Simulation summary

According to PBEsol, LaPdNi4 (Cmmm) (remark: without LO-TO splitting) has a highest phonon wavenumber at q = 0 (without LO–TO splitting) of 303 1/cm.